Computed values

## beta-Ga$_2$O$_3$, cobalt on the gallium site, on the Ga site with 6 O neighbours at a mean 2.00 Å, net spin 0 μB at charge 0 and 1 μB at charge -1, in a metastable form at charge -1
DFT (r2SCAN) results
remark: the spin is unsure; a lower electronic state was found; such values missed their lab check
relaxation energy in charge state 0, from the equilibrium geometry of charge state -1: 1.19 eV
Huang-Rhys parameter for charge state 0, from the relaxed geometry of charge state -1: 21
effective vibrational energy ħΩ of the charge 0 state along the 0/-1 configuration coordinate: 52 meV
effective vibrational energy ħΩ of the charge -1 state along the 0/-1 configuration coordinate: 44 meV

## gas-phase dissociation TeMe(NHtBu)⁺ → Te(NHtBu)⁺ + CH3
ωB97M-V//ωB97X-D3(BJ) results
remark: not checked against measurements; a ground state's spin is unsure; spin-contaminated; the ion is at best metastable
D(0 K): 2.50 eV

## single Cu adatom on monolayer WS$_2$
transition-state theory on r2SCAN+rVV10 results
remark: this method missed its lab check on barriers
k$_{hop}$ per path along the easiest direction (T = 25 °C): 2.5e+08 s⁻¹
k$_{hop}$ per path along the easiest direction (T = 100 °C): 1.8e+09 s⁻¹
k$_{hop}$ per path along the easiest direction (T = 250 °C): 1.7e+10 s⁻¹
k$_{hop}$ per path along the easiest direction (T = 400 °C): 5.9e+10 s⁻¹

## θ-Al$_2$O$_3$ (space group C2/m), complex of a vacancy on the oxygen sublattice and hydrogen at an interstitial site, charge +1, at a 3-fold site of O, Cs symmetry, atom: the defect's H, with 3 Al as neighbours
DFT (r2SCAN) results
remark: the H fills the vacancy
on-site force constant along the stiffest axis (all other atoms fixed): 8.59 eV/Å²
second-largest eigenvalue of the single-atom Hessian (all other atoms frozen): 2.90 eV/Å²
minimum principal value of the onsite force-constant tensor Φ$_{ii}$ (all other atoms clamped): 2.81 eV/Å²
decrease in harmonic zero-point energy on replacing hydrogen with deuterium: 59 meV

## Ga DB (As_2O back-bonded) near Al$_2$O$_3$/In$_{0.5}$Ga$_{0.5}$As(001) with cation termination, 0.5 Å into the In0.5Ga0.5As from interface 1, the upper cation-terminated (001) face of In0.5Ga0.5As against Al2O3, total charge 0, reaction: among the atoms of Ga• + HCl, a step that breaks As-In, In-O, O-Al and Cl-H and forms In-O, In-Cl, Ga-H and Al-O
HISS results
remark: one path at one site in one model; the reactants have a lower arrangement; not checked against measurements
ΔE = E$_{final}$ − E$_{initial}$: -0.77 eV

## TaSi$_2$ (tantalum silicide) (space group P6$_2$22), P at a vacancy trap on the Si sublattice
r2SCAN+rVV10 on rescaled r2SCAN geometries results
remark: not checked against measurements
log₁₀ c$_v$ for 50% P trapping at 100 °C (c$_v$ in vacancies per host atom): -83.8
log₁₀ c$_v$ for 50% P trapping at 400 °C (c$_v$ in vacancies per host atom): -46.8
log₁₀ c$_v$ for 50% P trapping at 800 °C (c$_v$ in vacancies per host atom): -29.7

## monoclinic HfO$_2$, complex of indium on the hafnium site and copper at an interstitial site, charge -1, spin 1/2, about C1 symmetry, nucleus: Cu with 3 O at 1.96 to 2.27 Å, 1 In at 2.58 Å and 3 Hf at 2.58 to 2.76 Å, part of the defect and with the most spin
DD-PBE0 on HSE06 geometries results
remark: transition-metal guests' couplings missed their lab check; this charge is never the stable one
Fermi contact contribution to the ⁶³Cu hyperfine coupling: 2038 MHz
anisotropic part (A∥ − A$_{iso}$)/2 of the ⁶³Cu hyperfine interaction: 43.5 MHz

## wurtzite GaN (space group P63mc), Fe on Ga's site next to interstitial Be, charge +2, Cs symmetry, local vibrational mode: the 3rd highest of 5, in a phonon gap
PBEsol at r2SCAN's lattice results
remark: its lab check passed, but had no case like this
harmonic vibrational frequency: 467 1/cm

## anatase TiO$_2$:Dy,H (1 Dy replacing Ti, 1 interstitial H, 16-formula-unit cell), lowest arrangement found, stress-free
DFT (PBEsol) results
remark: the same calculation in r2SCAN+rVV10 missed its lab check; the rutile cell can't hold a distortion that may lower it; these methods wrongly put other TiO2 phases below rutile
relative energy (rutile = 0): -50.8 meV per formula unit

## ordered Ga$_{0.75}$Al$_{0.25}$P (space group P$\bar{4}$3m), molybdenum at an interstitial site, an ordered alloy
DD-RSH-CAM results
remark: a lower state may be missing; this method missed its lab check on levels
free-to-bound emission linewidth at 300 K (electron capture in charge state +1): 0.23 eV

## β-Si3N4(0001) with 6.0 NH2 and 6.0 NH per nm², band of the symmetric N-H stretch of NH2 bonded to Hf (one mode per cell) at the reacting site before the step N-HfCl2(NH2)* + NH3 → N-HfCl(NH2)2* + HCl (earlier: HfCl4 binds at N-H and loses Cl as HCl, then NH3 replaces the grafted group's Cl with NH2, releasing HCl), 1.5 nm² cell
rev-vdW-DF2 results
remark: such values missed their lab check in r2SCAN+rVV10
harmonic frequency: 3341 1/cm

## InGaZnO$_4$ (indium gallium zinc oxide) (space group P2/m), complex of nitrogen on the oxygen site and nitrogen on the oxygen site, Ga and Zn ordered in rows, charge +1, spin 1/2, on the O site with 2 Ga and 2 Zn at a mean 1.99 Å and the O site with 2 Ga and 2 Zn at a mean 1.99 Å, about C2h symmetry, nucleus: Zn with 4 O at 1.97 to 2.25 Å and 1 N at 2.29 Å, 2.29 Å from the atom with the most spin, mean of 4 alike
hybrid DFT (HSE06) results
remark: the isotropic part lacks core polarization
⁶⁷Zn A-tensor principal value closest to zero: 15.8 MHz
intermediate-magnitude principal value of the ⁶⁷Zn hyperfine tensor: 16.3 MHz
⁶⁷Zn principal hyperfine coupling constant (largest in magnitude): 23.2 MHz

## C on Si's site with added F near the interface of nitrided SiO2 on the polar faces of 4H-SiC, 3.2 Å into the 4H-SiC from interface 1, the Si face, (0001), of 4H-SiC against nitrided SiO2
HISS results
remark: one site in one model; the same calculation in HSE06 missed its lab check
position of the 0/-1 charge transition level relative to the valence-band maximum of 4H-SiC: 2.98 eV

## ordered Mg$_{0.125}$Zn$_{0.875}$Se (space group F$\bar{4}$3m), rhenium on the zinc site, an ordered alloy, on the 4b site with 4 Se neighbours at a mean 2.47 Å
r2SCAN with HSE06 band edges results
remark: spin-orbit coupling matters here, and is left out; less sure for a partly filled d or f shell; a charge may not be stable; an unsure finite-size correction; the host's gap may be too narrow
(3+/2+) CTL above the VBM: 0.22 eV
(3+/2+) CTL below the CBM: 2.28 eV

## B_i near the SiO$_2$/Si(001) interface in model 2, 0.6 Å into the Si from interface 1, bonded to 2 O + 1 Si at charge +1, bonded to 2 O + 1 Si at charge -1
TASK results
remark: one site in one model; shallow levels aren't counted; includes a wider rearrangement of the stack
stable defect charge at E$_F$ − E$_V$ = 0, with E$_V$ that of Si: 1 e
defect charge state with the Fermi level at the Si conduction band edge: 0.00 e

## interstitial H near the interface of HfO2 on GaN(0001), 1.2 Å into the GaN from interface 1, the Ga face, (0001), of GaN against HfO2, bonded to 1 N at charge +1, bonded to 1 Ga + 1 Hf at charge -1
HISS results
remark: one site in one model; its depth differs with its charge; the same calculation in HSE06 missed its lab check
+1/-1 CTL relative to the GaN VBM: 2.45 eV

## interstitial O near the interface of amorphous Al2O3 on amorphous SiO2, 0.9 Å into the amorphous Al2O3 from interface 2, bonded to 4 Al at charge +2, bonded to 4 Al at charge -2
TASK results
remark: one site in one model; one charge is only metastable; the glass itself may hold the carrier; the defect moves or rebonds away from this site; not converged with the cell's size; an unsure charge correction; the same calculation in HSE06 missed its lab check
trap energy E$_T$ − E$_V$ for the +2/+1 transition, with respect to the a-Al$_2$O$_3$ valence band: -0.95 eV

## Si(100)-(2×1), with one H on each dimer atom, band of the C-H stretch of CH bonded to two C and Ru (4 modes per cell) at the reacting site after the step Si-H* + Ru(EtCp)(dmpd) → Si-Ru(EtCp)* + Hdmpd (dmpd = 2,4-dimethylpentadienyl), 1.2 nm² cell
DFT (PBEsol) results
remark: the product may have lower forms
intensity-weighted average harmonic wavenumber: 3138 1/cm

## a-InGaZnO (In:Ga:Zn = 5:1:6), Zn atom (neighbours O at 1.90, 1.98 and 2.01 Å; nearest metal Zn at 2.72 Å; 1.9 Å from the defect) with the most spin in its sphere at an O vacancy with one H 4.0 Å away (charge 0; as H on metal; the missing O was bonded to 4 Zn; the metals nearest to the vacant site are Zn at 1.7 Å, Zn at 1.9 Å, Zn at 2.0 Å, In at 2.5 Å and Zn at 3.2 Å)
HSE06 on r2SCAN geometries results
remark: not checked against measurements; a learned potential made the glass; it may ionize in a larger cell; the isotropic part lacks core polarization; this form is never the stable one in HSE06
isotropic value of the ⁶⁷Zn hyperfine A tensor: 261 MHz
smallest-magnitude principal component of the zinc-67 hyperfine interaction: 250 MHz
intermediate-magnitude principal value of the ⁶⁷Zn hyperfine tensor: 251 MHz
largest-magnitude ⁶⁷Zn A-tensor principal component: 281 MHz

## an O vacancy with added H near the interface of orthorhombic Hf0.5Zr0.5O2(100) on amorphous Al2O3, 0.0 Å into the amorphous Al2O3 from interface 1
HISS results
remark: one site in one model; a metastable level in HSE06; the passivant doesn't stay bonded at the defect; its depth differs with its charge; the same calculation in HSE06 missed its lab check
(+3/+2) charge transition level above the VBM of orthorhombic Hf$_{0.5}$Zr$_{0.5}$O$_2$: 5.28 eV
(+2/+1) charge transition level above the VBM of orthorhombic Hf$_{0.5}$Zr$_{0.5}$O$_2$: 2.47 eV

## zircon (ZrSiO$_4$), complex of phosphorus on the silicon site and hydrogen at an interstitial site, charge -1, spin 1/2, about C1 symmetry, nucleus: Zr with 8 O at 2.20 to 2.36 Å, with the most spin
hybrid DFT (HSE06) results
remark: hardly checked against measurements for such a metal; this charge is never the stable one; much of the isotropic part may be the PAW potential's error; the isotropic part is numerically unsure by about 3 MHz; the orbital term is left out, and may be large; the isotropic part lacks core polarization
zirconium-91 principal hyperfine coupling (smallest in magnitude): 129 MHz
zirconium-91 principal hyperfine coupling (intermediate in magnitude): 140 MHz
largest-magnitude principal value of the ⁹¹Zr hyperfine tensor: 216 MHz

## 3-atom zinc cluster adsorbed on the α-cristobalite SiO$_2$(101) surface bearing 2.4 trimethylsiloxy and 2.4 OH groups per nm², lowest flat-lying form
r2SCAN+rVV10 results
remark: may include a change of the surface itself; an atom lies within the surface; the flat form isn't level
smallest Zn-Zn separation within the cluster: 2.68 Å
nearest-neighbour distance to surface H: 2.46 Å
net Bader charge of the cluster: 0.19 e
net spin magnetisation of the cluster by Hirshfeld partitioning: 0.0 Bohr magnetons
adhesion energy of the cluster to the support, without cluster relaxation energy (positive = attractive): 0.70 eV

## reactant complex of the gas-phase abstraction Si(CH3)3(N(CH3)2) + Br → Si(CH2)(CH3)2(N(CH3)2) + HBr, doublet
PBE0-D3(BJ)//ωB97X-D3(BJ) results
remark: not checked against measurements
H − H(separated reactants) at 298 K: -79.5 kJ mol⁻¹

## C_O with added H near the a-Al$_2$O$_3$/a-InGa$_3$Zn$_2$O$_8$ interface, 1.0 Å into the amorphous InGa3Zn2O8 from interface 1
DFT (r2SCAN) results
remark: one site in one model; a nearby site is lower; a lower state of another sort isn't counted; includes a wider rearrangement of the stack; an unsure charge correction; the passivant doesn't stay bonded at the defect; not checked against measurements
H binding energy at fixed charge state q = +4 (free-atom reference, positive = bound): 2.70 eV

## the aqueous cleavage of the Hf-O bond of HfF3-OHf(OH)3 (a cluster model of HfO2) by HF with H3O⁺, 3 further explicit waters, etchant at 1 mol/L, its parts already together, a path on which the metal first binds the new group
ωB97M-V/C-PCM//B3LYP-D4 results
remark: this method missed its lab check; a structure keeps a stray imaginary mode; includes the metal's uptake of water; the metal may hold too few waters; forms with a further bridge, which can be much lower, were left out
free energy of the pre-reaction complex with respect to the isolated reactants at 25 °C: -197.6 kJ mol⁻¹

## homogeneous gas reaction RuCl4 + SiCl2 → Ru(SiCl3)Cl3 (bond insertion)
r2SCAN-D4//ωB97X-D3(BJ) results
remark: the same calculation in ωB97M-V missed its lab check on transition metals' reaction enthalpies; a ground state's spin is unsure
enthalpy change of the reaction at 298 K: -286.4 kJ mol⁻¹

## Ni(tmeda)Cl2 adsorbed on Ni/Si-terminated NiSi(111) precovered with 2.6 N(CH3)2 per nm², 1.54 nm² cell, tmeda: tetramethylethylenediamine
rev-vdW-DF2 results
remark: this method missed its lab check on clean surfaces; an adsorbed state may be short-lived
surface binding energy of the adsorbate, E$_b$ (negative if bound): -0.86 eV

## polar orthorhombic (Pca21) ZrO2 with Si on 3.12% of the cation sites and Ti on 3.12% of the cation sites, stress-free, one quasi-random Zr30SiTiO64 cell
hybrid DFT (HSE06) results
remark: not checked against measurements; the polar phase is strongly distorted
lattice parameter a: 5.289 Å
cell length b: 5.054 Å
cell parameter c: 5.069 Å

## interstitial F at the coincidence interface of B20 CoSi(001) with two sheets of graphene, one solute atom per 0.77 nm², matched at 4:15 surface cells, rotated by 15°, graphene strained by 0.8% and -3%
r2SCAN+rVV10 results
remark: not checked against measurements; an idealized interface, with no sites tried inside the graphene; r2SCAN probably overstates its magnetism; may not be fully relaxed; the host has moments that may be an artifact; the interface was relaxed in a higher electronic state
E$_{seg}$,FS (interstitial site in bulk CoSi, solute on the CoSi fracture surface, negative if favourable): -6.47 eV

## ScCl$_3$···CH$_3$CH$_2$OH precursor complex on the gas-phase protolysis pathway to Sc(CH$_3$CH$_2$O)Cl$_2$ + HCl, singlet
ωB97X-D3(BJ) results
entropy difference ΔS vs. free reactants (298 K, 1 bar): -148.2 J/(mol K)
Hirshfeld group charge Q of the atoms originating from the first reactant: -0.33 e

## non-crystalline In-Zn oxide of metal composition In:Zn = 5:1, O atom (neighbours Zn at 1.89 Å (which has 4 O), In at 2.07 Å (5 O), In at 2.14 Å (5 O), In at 2.34 Å (4 O); 2.79 Å from the defect) at an O vacancy (charge 0; the missing O was bonded to 3 In; nearest metals In at 1.5 Å, In at 1.9 Å, In at 2.7 Å, In at 2.8 Å and Zn at 2.9 Å)
DFT (r2SCAN) results
remark: not checked against measurements; a learned potential made the glass; with the core hole its sign may differ
O 1s BE shift (initial state only) vs. mean O BE of the defect-free film: 0.30 eV
initial-state contribution to the O 1s binding energy shift, referenced to the same atom with no defect present: 0.98 eV

## bare (010) face of alpha-phase MoO$_3$, ligand transfer O* + SOBr2 → O-SOBr* + Br*, which hands Br to a top Mo atom (originally bonded to 6 O), 1.29 nm² cell
RPBE//r2SCAN+rVV10 results
remark: not checked against measurements; the slab may be too thin
reactant adsorption energy before reaction (negative means binding): 0.35 eV
E(product) − E(separated reactants): 2.13 eV